Simulation summary

According to r²SCAN+SOC, orthorhombic LuAlB₄ (No. 55) (structure optimized with r2SCAN, axes chosen so that b > a > c) has an average Fermi velocity of 7.89 ×10⁵ m/s.